Within HSE06, Ge2 Nb1 Ta2 in P4/mbm (remark: doubtful: it includes the strain energy of another functional's geometry) is found to have a heat of formation of -0.43 eV atom⁻¹. Within rVV10, Cu2 Mo1 Se4 in I-42m is found to have a bulk modulus K of 30 GPa. Ag1 Co6 Cu1 in Pmm2 was studied in HSE06 (remark: doubtful: the cell isn't fully relaxed), where its mean atomic volume equals 13.0 Å3/atom. Within LDA, iron substituting for magnesium in wurtzite MgTe (1-in-24 replacement) is found to have a calculated electronic gap between occupied and empty levels of 0.000 eV. Within HSE06, In2 N1 Ti6 (10-10) in P-3m1 (10.2 Å slab) is found to have a density of states N(E) averaged over approximately EF ± 0.2 eV of 0.776 states/eV per atom. Ge1 La1 P1 Ru2 (100) in I4mm (6.2 Å slab) was studied in LDA, where its density of states N(E) averaged over approximately EF ± 0.2 eV equals 0.842 states/eV per atom. Mo1 Ta3 in I4/mmm was studied in PBEsol, where its mean atomic volume equals 17.0 Å3/atom. Germanium substituting for boron (site 2 of 2) in Al2 B3 N5 in Imm2 (1-in-15 replacement) was studied in r²SCAN, where its substitution energy equals 4.64 eV.